With r2SCAN, we obtain for δ-dierbium trisulfide an electron density of states mass of 0.71 m_e, an effective density of conduction states at 300 K of 1.5e+19 per cm³, a distance to the next conduction band of 0.11 eV, a hole mass of 1.1 m_e, a hole density of states mass of 1.1 m_e and an effective density of valence states at 300 K of 2.8e+19 per cm³. With r²SCAN+rVV10, we obtain for nitronium nitrate (N2O5) (space group P63/mmc) an electron density of states mass of 11 m_e, an effective density of conduction states at 300 K of 9.3e+20 per cm³, a distance to the next conduction band of 0.01 eV, a hole mass of 3.9 m_e, a hole density of states mass of 5.1 m_e and an effective density of valence states at 300 K of 2.9e+20 per cm³. With r²SCAN+rVV10, we obtain for CsCl3 (space group R-3m, no. 166) an electron density of states mass of 5.8 m_e, an effective density of conduction states at 300 K of 3.5e+20 per cm³, a distance to the next conduction band of 3.98 eV, a hole mass of 6.0 m_e, a hole density of states mass of 11 m_e and an effective density of valence states at 300 K of 9e+20 per cm³. Calculations on C3H10NO5P (space group P2_1/c, no. 14) with r²SCAN+rVV10 yield an electron density of states mass of 5.1 m_e, an effective density of conduction states at 300 K of 2.9e+20 per cm³, a distance to the next conduction band of 0.00 eV, a hole mass of 10 m_e, a hole density of states mass of 14 m_e and an effective density of valence states at 300 K of 1.3e+21 per cm³. Calculations on Sm2UO6 (space group Immm) with r2SCAN yield an electron density of states mass of 11 m_e, an effective density of conduction states at 300 K of 8.7e+20 per cm³, a distance to the next conduction band of 0.40 eV, a hole mass of 1.6 m_e, a hole density of states mass of 2.7 m_e and an effective density of valence states at 300 K of 1.1e+20 per cm³. With r2SCAN, we obtain for Y6ZnGe2S14 (space group P3, no. 143) an electron density of states mass of 1.3 m_e, an effective density of conduction states at 300 K of 3.8e+19 per cm³, a distance to the next conduction band of 0.33 eV, a hole mass of 2.9 m_e, a hole density of states mass of 3.2 m_e and an effective density of valence states at 300 K of 1.5e+20 per cm³. Calculations on KLiTeCl6 (space group P312, no. 149) with r²SCAN+rVV10 yield an electron density of states mass of 2.7 m_e, an effective density of conduction states at 300 K of 1.1e+20 per cm³, a distance to the next conduction band of 0.23 eV, a hole mass of 13 m_e, a hole density of states mass of 19 m_e and an effective density of valence states at 300 K of 2e+21 per cm³. Calculations on KPdZrF7 (space group Pnna, no. 52) with r2SCAN yield an electron density of states mass of 14 m_e, an effective density of conduction states at 300 K of 1.3e+21 per cm³, a distance to the next conduction band of its spin of 0.00 eV, a hole mass of 16 m_e, a hole density of states mass of 13 m_e and an effective density of valence states at 300 K of 1.2e+21 per cm³. Calculations on SrMn(BO3)2 (space group R-3, no. 148) with r²SCAN+U yield an electron density of states mass of 12 m_e, an effective density of conduction states at 300 K of 1e+21 per cm³, a distance to the next conduction band of its spin of 0.18 eV, a hole mass of 5.4 m_e, a hole density of states mass of 13 m_e and an effective density of valence states at 300 K of 1.2e+21 per cm³. With r2SCAN, we obtain for Na2SrGeS4 (space group R3c, no. 161) an electron density of states mass of 1.2 m_e, an effective density of conduction states at 300 K of 3.5e+19 per cm³, a distance to the next conduction band of 0.07 eV, a hole mass of 4.3 m_e, a hole density of states mass of 3.5 m_e and an effective density of valence states at 300 K of 1.6e+20 per cm³. Calculations on Cu2MnGeS4 (space group I-42m, no. 121) with r2SCAN yield an electron density of states mass of 0.45 m_e, an effective density of conduction states at 300 K of 7.5e+18 per cm³, a distance to the next conduction band of its spin of 0.84 eV, a hole mass of 1.6 m_e, a hole density of states mass of 2.7 m_e and an effective density of valence states at 300 K of 1.1e+20 per cm³. With r²SCAN+U, we obtain for double perovskite Ca2FeTaO6 an electron density of states mass of 5.0 m_e, an effective density of conduction states at 300 K of 2.8e+20 per cm³, a distance to the next conduction band of its spin of 0.00 eV, a hole mass of 3.6 m_e, a hole density of states mass of 3.9 m_e and an effective density of valence states at 300 K of 1.9e+20 per cm³. With r²SCAN+U, we obtain for PbFeGe3O7(OH)2·H2O (space group P2_1/m, no. 11) an electron density of states mass of 0.97 m_e, an effective density of conduction states at 300 K of 2.4e+19 per cm³, a distance to the next conduction band of its spin of 0.00 eV, a hole density of states mass of 30 m_e, an effective density of valence states at 300 K of 4.1e+21 per cm³ and a distance to the next valence band of its spin of 0.00 eV. With r²SCAN+rVV10, we obtain for (NH4)2SnF6 (space group P-3m1, no. 164) an electron density of states mass of 0.62 m_e, an effective density of conduction states at 300 K of 1.2e+19 per cm³, a distance to the next conduction band of 4.15 eV, a hole mass of 13 m_e, a hole density of states mass of 19 m_e and an effective density of valence states at 300 K of 2e+21 per cm³. Calculations on C5H5ClN4 (space group Cmce) with r²SCAN+rVV10 yield an electron density of states mass of 3.7 m_e, an effective density of conduction states at 300 K of 1.8e+20 per cm³, a distance to the next conduction band of 0.00 eV, a hole mass of 2.7 m_e, a hole density of states mass of 4.4 m_e and an effective density of valence states at 300 K of 2.3e+20 per cm³. With r²SCAN+U, we obtain for inverse spinel nickel(II) aluminate (space group Imma, no. 74) an electron density of states mass of 4.5 m_e, an effective density of conduction states at 300 K of 2.4e+20 per cm³, a distance to the next conduction band of its spin of 0.04 eV, a hole mass of 1.5 m_e, a hole density of states mass of 4.1 m_e and an effective density of valence states at 300 K of 2.1e+20 per cm³.